Calculated properties

Compound	Space group	System	Functional	Remark	Result
(2×1)-reconstructed Si(100) with each dimer capped by one NH2 and one H (NH2 groups all on the same side of the row)	-	1.18 nm² cell	r2SCAN+rVV10	-	highest occupied level of the slab (relative to vacuum) -4.52 eV; lowest unoccupied level of the slab (relative to vacuum) -3.01 eV
wurtzite-phase AlN(0001) film with top and bottom NiSi2(110) electrodes shorted together	-	8 cation planes thick, fluorite-type NiSi2 strained to fit the film, abrupt single-domain model	PBEsol on r2SCAN+rVV10 geometries	the same calculation in HSE06 missed its lab check; an electrode reconstructed	electron barrier (interface that the polarization points away from) 1.46 eV; electron barrier (interface that the polarization points toward) 2.05 eV; hole barrier (interface that the polarization points away from) 2.77 eV; hole barrier (interface that the polarization points toward) 2.18 eV
bare Mo(110)	-	MoO2Br2 adsorbed on a full inhibitor layer of (dimethylamino)trimethylsilane (bound by SiMe3(NMe2) → SiC5H14N* + ½ H2; 2.0 per nm²), less one molecule per cell,, 1.54 nm² cell	optB88-vdW//r2SCAN+rVV10	not checked against measurements	molecular adsorption energy (negative if bound) -5.35 eV
O3 adsorbed on diamond(100)-(2×1) with one H on each dimer atom	-	coverage 0.99 per nm², intact	r2SCAN+rVV10	not checked against measurements; the gap nearly closes, so it's sensitive to the cell and method	adsorption energy (negative if bound) -0.43 eV
monolayer α-In2Se3	-	uniform polarization reversal at fixed lattice, starting with the fourfold metal below and sixfold above, s is the path length over all atoms	r2SCAN+rVV10	not checked against measurements	energy relative to the start at s = 0.27 Å 3.6 meV per 5-atom cell; energy relative to the start at s = 0.55 Å 12.5 meV per 5-atom cell; energy relative to the start at s = 0.83 Å 23.6 meV per 5-atom cell; energy relative to the start at s = 1.12 Å 32.8 meV per 5-atom cell; energy relative to the start at s = 1.41 Å 36.1 meV per 5-atom cell; energy relative to the start at s = 1.69 Å 33.2 meV per 5-atom cell
H⁺ release from C2H2O4 forming C2HO4⁻ in aqueous medium	-	ligand, in any protonation state: oxalate	r2SCAN-D4/SMD//B3LYP-D4 with 12 explicit outer waters	the method's mean absolute error on like measurements is 2.0 log units	pKa at 25 °C -0.2
amorphous InGaZnO4	-	In atom (bonded to 6 O; 3.52 Å from the defect) at an O vacancy holding two H (charge 0; as two H on metals; the missing O was bonded to 2 In, 1 Ga and 1 Zn; nearest metals In at 2.1 Å, Zn at 2.2 Å, Ga at 2.3 Å, In at 2.6 Å and Zn at 3.0 Å)	r2SCAN	such values missed their lab check, which had only other elements; a learned potential made the glass	quadrupole coupling C_Q of ¹¹⁵In -233 MHz; field-gradient asymmetry η 0.43
the reaction SiFN(CH3)2* → SiN(CH3)2* + F* on Si-terminated hexagonal MoSi2(10-11)	-	-	harmonic transition-state theory on RPBE//rev-vdW-DF2	-	log10 of the forward rate constant in s⁻¹ (200 °C) 7.3; log10 of the forward rate constant in s⁻¹ (300 °C) 8.5; log10 of the forward rate constant in s⁻¹ (400 °C) 9.3; log10 of the backward rate constant in s⁻¹ (300 °C, per site at unit coverages) 5.3
YNi4Si	Cmmm	with the a axis shorter than b	PBEsol	not checked against measurements	ballistic conductance per area (across the (001) plane) 0.707 ×10¹⁵ S/m²; ballistic conductance per area (across the (100) plane) 0.604 ×10¹⁵ S/m²; ballistic conductance per area (across the (010) plane) 0.751 ×10¹⁵ S/m²; ballistic conductance per area (across the (110) plane) 0.636 ×10¹⁵ S/m²; ballistic conductance per area (across the (101) plane) 0.666 ×10¹⁵ S/m²; ballistic conductance per area (across the (011) plane) 0.741 ×10¹⁵ S/m²
CH2CH on the (10-11) surface of ruthenium	-	-	RPBE//rev-vdW-DF2	the same calculation in rev-vdW-DF2 missed its lab check	formation energy (against CH4(g) and H2(g)) 1.94 eV
the gas-phase dissociative ionization e⁻ + Cr(CO)4 → Cr(CO)3 + CO⁺ + 2 e⁻	-	-	PBE0-D3(BJ)//ωB97X-D3(BJ)	the double hybrid and the other functionals disagree; a ground state's spin is unsure	thermochemical threshold energy at 0 K 15.47 eV
gas-phase ion-pair dissociation e⁻ + SiBrI2 → SiBrI⁺ + I⁻ + e⁻	-	-	B2GP-PLYP-D3(BJ)//ωB97X-D3(BJ)	not checked against measurements	thermochemical threshold energy at 0 K 7.50 eV
a-InGaZnO (In:Ga:Zn = 3:1:1)	-	Ga atom (with a share of the trapped electrons; neighbours O at 1.91, 1.93, 2.06 and 2.23 Å; nearest metal In at 2.68 Å; 1.56 Å from the defect) at an O vacancy (charge 0; the missing O was bonded to 1 In and 2 Ga; nearest metals Ga at 1.6 Å, In at 1.7 Å, Ga at 2.4 Å, Zn at 2.6 Å and In at 3.4 Å)	r2SCAN	a learned potential made the glass	gain of s electrons in the atom's sphere (relative to the same atom without the defect) 0.08
the gas-phase reaction Ag(hfac)(CNMe) → Ag(hfac) + CNMe	-	CNMe: methyl isocyanide, hfac: hexafluoroacetylacetonato	PBE0-D3(BJ)	not checked against measurements	bond dissociation enthalpy at 298 K 150.6 kJ/mol; reaction entropy at 298 K and 1 bar 131 J/(mol K)
RhSi	Pnma	(001) surface, outer planes as cut: Si/Si/Rh/Rh at depths of 0.0/0.7/1.7/2.3 Å, axes: 5.6 × 3.1 × 6.4 Å	r2SCAN+rVV10//rev-vdW-DF2	not checked against measurements	work function 4.83 eV
decomposition of CH3CH2CH3* to CH3CH2CH2* and H* on the Sc/Si-terminated (010) surface of ScSi indexed with c < a < b	-	-	RPBE//rev-vdW-DF2	the program warned about an electronic state	energy of the transition state relative to the gas-phase reactant 1.51 eV